Calculations on monoclinic ZrSn2S6 [C2/m] with GW (G0W0@PBE) yield a theoretical minimum direct energy gap of 1.870 eV.
Calculations on cubic Y4PS3 [Pm-3m] with DFT (PBE) yield an average DOS within approximately ±0.2 eV of the Fermi level of 0.366 states/eV per atom, a G_VRH of 55.04 GPa, a Young's modulus E in the Hill approximation of 137.9 GPa, an elastic stiffness constant C11 of 223.5 GPa, an elastic stiffness constant C12 of 27.53 GPa and an elastic stiffness constant C44 of 36.64 GPa.
With DFT (PBEsol), we obtain for orthorhombic W5Ta [Cmmm] a mean atomic volume of 16.0 Å³ per atom.
With DFT-LDA, we obtain for trigonal VSnS2Se2 [P3m1] (+2% biaxial strain in the (0001) plane, other dimensions held) a magnetic moment per atom of 0.17 Bohr magnetons per atom.
Calculations on B2 TaRu [Pm-3m] with DFT (r2SCAN) yield an average DOS within approximately ±0.2 eV of the Fermi level of 1.518 states/eV per atom and a Fermi velocity averaged over the Fermi surface of 3.471 10⁵ m/s.
Calculations on rhombohedral ZnSiAsSb [R3m] with PBE+D3(BJ) yield an average DOS within approximately ±0.2 eV of the Fermi level of 0.332 states/eV per atom and a Fermi velocity averaged over the Fermi surface of 4.371 10⁵ m/s.
With DFT (r2SCAN), we obtain for tetragonal HfSi4C5 [I-4] a lowest Γ-point phonon frequency excluding acoustic modes (imaginary reported as negative) of 207.7 1/cm, a mean electronic dielectric constant ε_∞ of 8.503 and a static refractive index n(0) averaged over directions of 2.916.
With DFT (PBEsol), we obtain for monoclinic YSc2GaN4 [Cm] (at 8 GPa) a mean atomic volume of 11.2 Å³ per atom.
Calculations on hexagonal Rb4PBr [P-6m2] with PBE+D3(BJ) yield a formation energy per atom of -0.75 eV per atom.
With DFT (r2SCAN), we obtain for monoclinic Ir2PtNiSi4 [Pm] (-1% biaxial strain in the (100) plane) a unit cell dimension a of 5.423 Å, a unit-cell parameter b of 3.440 Å, a unit cell dimension c of 5.921 Å, a density of 11.28 g cm⁻³, an average nearest-neighbor distance of 2.367 Å and a minimum first-shell coordination distance d_min of Ir of 2.345 Å.
With optB88-vdW, we obtain for trigonal Cd6S5Se [P3m1] (+0.8% biaxial strain in the (10-10) plane) a mean atomic volume of 26.9 Å³ per atom.
Calculations on K3YMn2O6 [Pnnm] with PBE+U yield a magnetic moment per atom of 0.00 Bohr magnetons per atom.